Computed values

formula	method	E − E_quartz [kJ/mol per T]
STF-type SiO2 at 308 K and 2 bar	PBE-D3(BJ)	10.8